Within hybrid DFT (HSE06), Ag2GeSeTe2 (Cmc21) is found to have a calculated direct gap Eg,dir of 0.694 eV.